Computed values

compound, space group, theory, density of states effective mass for electrons [m_0], effective density of states at the conduction band edge at room temperature [cm^-3], energy separation to the next conduction band [eV], effective hole mass [m_0], density of states effective mass of holes [m_0], effective density of states in the valence band at room temperature [cm^-3]
Sr4SnS5, I4, r²SCAN+rVV10, 0.79, 1.8e+19, 0.49, 0.65, 4.4, 2.3e+20